Q: What does r2SCAN meta-GGA give for a Ga atom (bonded to 4 O; 2.76 Å from the defect) at an O vacancy holding one H (charge +1; as H on metal; the missing O was bonded to 3 Ga; nearest metals Ga at 1.6 Å, Ga at 2.1 Å, Ga at 2.7 Å, Ga at 2.8 Å and In at 3.3 Å) in a-InGaZnO4 (cooling rate 3 K/ps) (remark: not checked against measurements; a learned potential made the glass; includes a lasting rearrangement of the glass; without the cell's charged background, about 0.2 eV higher per unit of positive charge; with the core hole its sign may differ)?
A: The ΔEB(Ga 1s, initial state) with respect to the pristine-film Ga average is 0.01 eV and the initial-state Ga 1s core-level binding energy shift relative to the same atom in the defect-free structure is 0.05 eV.